am-InGaZnO4, Ga atom (bonded to 4 O; 2.78 Å from the defect) at interstitial H (charge -1; as H on metal; nearest metals In at 1.9 Å, In at 1.9 Å, Ga at 2.8 Å, Ga at 2.8 Å and Zn at 3.2 Å) by HSE06 on r2SCAN geometries (remark: such values missed their lab check; a learned potential made the glass; usually not the lowest form at this charge; includes a lasting rearrangement of the glass) → ⁷¹Ga quadrupole coupling constant (C_Q) -11.4 MHz